First-principles data

1. Nb10Ge7 (space group P-31m), (11-20) surface, 7.8 Å film: MACE-MPA-0 (machine-learned potential) γ$_{surf}$ 1.96 J/m^2
2. SrCaSi$_{4}$ (space group I$\bar{4}$m2): GGA-PBEsol density of states N(E) averaged over approximately E$_{F}$ ± 0.2 eV 0.267 states/eV per atom
3. Li$_{6}$NCl$_{3}$ (space group P$\bar{3}$m1): GGA-PBEsol bulk modulus B 39 GPa
4. Li$_{3}$ClI$_{2}$ (space group Imm2), neutral Cl monovacancy, 30-atom cell, μ$_{i}$ = μ$_{i}$(pure element): r2SCAN+rVV10 (remark: doubtful: it includes the strain energy of another functional's geometry) defect formation enthalpy ΔH$_{f}$ 5.07 eV
5. In$_{3}$AlSb$_{4}$(11$\bar{2}$0) slab (space group P3m1), 4.5 Å thin film: GGA-PBEsol ionization potential (IP) 5.09 eV
6. TaMo4S10 (space group Cm), sheet, 1 layer: HSE06+D3(BJ) density of states N(E) averaged over approximately E$_{F}$ ± 0.2 eV 0.138 states/eV per atom
7. KAuBr3, (100) film, about 11 Å thick (on the ordered crystal's own axes): HSE06 ionization potential (IP) 5.84 eV
8. Rb2PdO2 (space group Cmc21), Ba substituting for Rb (4-fold site), 1 in 12: DD-RSH-CAM total magnetization of the cell 1 Bohr magnetons, largest atomic spin magnetic moment 0.511 Bohr magnetons